{"compound": "AlNi", "space_group": "No. 221", "system": "V_Ni-V_Al divacancy", "method": "PBEsol", "remark": "the same calculation in r2SCAN missed its lab check on diffusion in compounds; its lowest form is 2 × Ni vacancy plus Ni on Al's site", "effective formation energy (stoichiometric crystal at 300 °C) [eV]": 1.81}
{"compound": "HI adsorbed on Co/Si-terminated CoSi2(110)", "method": "detailed balance with unit sticking on optB88-vdW//rev-vdW-DF2", "remark": "the same calculation in rev-vdW-DF2 missed its lab check on binding energies; some starts fell apart, so it may be short-lived", "log10 of the desorption rate constant in s⁻¹ (200 °C)": 9.1, "log10 of the desorption rate constant in s⁻¹ (300 °C)": 9.9, "log10 of the desorption rate constant in s⁻¹ (400 °C)": 10.6}